{"formula": "SnGe₂Te₃", "sg": "#8", "case": "-3% equibiaxial strain in (100)", "xc": "DFT (PBE)", "mean in-plane normal stress in the tension-positive convention [GPa]": -3.204}
{"formula": "LiZn", "sg": "#221", "xc": "optB86b-vdW", "remark": "without LO-TO splitting", "ω_max(Γ) [cm^-1]": 339}
{"formula": "Nb₂TaCN₂", "sg": "#187", "xc": "DFT (PBE)", "formation energy per atom [eV per atom]": -0.88}
{"formula": "MnZrO3", "sg": "R3c", "xc": "SevenNet-0 (machine-learned potential)", "elastic modulus C44 [GPa]": 59.44, "Poisson's ratio (Hill)": 0.325, "speed of sound (longitudinal, polycrystalline) [km/s]": 6.548, "transverse wave speed cT in a polycrystalline solid [km/s]": 3.338, "Debye temperature ΘD from the average sound velocity [K]": 477.3}
{"formula": "InScN₂", "sg": "#123", "xc": "DFT (PBEsol)", "me* [mₑ]": 0.12}
{"formula": "ScGeSbTe₄", "sg": "#160", "case": "(0001)-plane biaxial strain: +2%, cell clamped out of plane", "xc": "r2SCAN+rVV10", "E_strain [meV atom⁻¹]": 6.829, "mean in-plane normal stress in the tension-positive convention [GPa]": 1.781}
{"formula": "Pb₂ZrTiO₆ (lead zirconate titanate 50/50)", "sg": "#99", "xc": "HSE06 hybrid DFT", "calculated Eg (direct) [eV]": 4.176}
{"formula": "ZnSiN₂ (zinc silicon nitride)", "sg": "#156", "case": "uniaxial ε_[11̄00] = +1.6%, ε⊥ = 0", "xc": "DFT (PBE)", "calculated bandgap energy [eV]": 0.65}
{"formula": "HfAl₂PbO₆", "sg": "#44", "xc": "DFT (PBE)", "me* [mₑ]": 1.14}
{"formula": "antiperovskite BiCa₃N", "xc": "DFT (PBEsol)", "bulk modulus [GPa]": 59}
{"formula": "MoW₃S₂Te₆", "sg": "#6", "case": "at 1 gigapascals", "xc": "PBE+D3(BJ)", "longest S–X distance (X = first-shell neighbor) [Å]": 2.412, "volumetric change [%]": -2.095}
{"formula": "ZrBi₂PbO₆", "sg": "#155", "xc": "rSCAN", "calculated Eg (direct) [eV]": 1.281}